| Compound | Case | Functional | Result |
|---|---|---|---|
| intermediate that forms as NH₃ cleaves the Ta–O bond of an aqueous TaO(OH)₂-OTaO(OH)₂ cluster representing Ta₂O₅ | 3 further explicit waters, etchant at 1 mol/L, a path on which the metal first binds the new group; at this point: with the bond whole and a new group other than water on the metal | ωB97M-V/SMD//B3LYP-D4 | Wiberg bond index (WBI) for the Ta-O bond to the departing group 0.52 |
| second saddle point along the reaction path for Ta–O bond rupture by H₃PO₄ in water-solvated TaO(OH)₂-OTaO(OH)₂ (cluster model for Ta₂O₅) | 1 further explicit water, etchant at 1 mol/L, a path on which the metal first binds the new group; at this point: Ta-O forms and H transfer | ωB97M-V/SMD//B3LYP-D4 | Wiberg bond index (WBI) for the Ta-O bond to the departing group 0.82; central Ta atomic charge (IAO) 1.91 e; q_IAO(leaving O) -0.79 e; Wiberg index for the partially formed Ta-O bond 0.16 |